Simulation summary

When hexagonal RbPbP in P63mc, #186 is calculated with hybrid DFT (HSE06), the volume is 34 Å³ per atom. We ran DFT (r2SCAN) on orthorhombic NiPt in Pmma, #51 (at p = 3 GPa) and found that its longest distance from Pt to its first shell of neighbours is 2.756 Å and its change in volume is -1.290 %.